When HfN5Y4 in I4/m, no. 87 is calculated with HSE06 (remark: doubtful: it includes the strain energy of another functional's geometry), the E_f is -1.91 eV per atom.
We ran PBEsol on RuZr5 in P4/mmm, no. 123 and found that its E_f is -0.20 eV per atom.
When AuIn2Pd in P-3m1, no. 164 is calculated with r²SCAN+SOC (remark: doubtful: it includes the strain energy of another functional's geometry), the E_f is -0.42 eV per atom.
We ran r2SCAN on AlGa4In in C2/m, no. 12 (remark: doubtful: it includes the strain energy of another functional's geometry) and found that its E_f is 0.12 eV per atom.
We ran SG4 on Pb4Se4SnTe in Cm, no. 8 (remark: doubtful: it includes the strain energy of another functional's geometry) and found that its E_f is -0.47 eV per atom.
We ran r2SCAN on Fe3NiPt2 in P4/mmm, no. 123 and found that its E_f is -0.23 eV per atom.
When Ge2Pd6S in P-62m, no. 189 is calculated with PBEsol, the E_f is -0.44 eV per atom.
When Ga6In3Mg6Tl in C2, no. 5 is calculated with MACE-MPA-0 (machine-learned potential), the E_f is -0.07 eV per atom.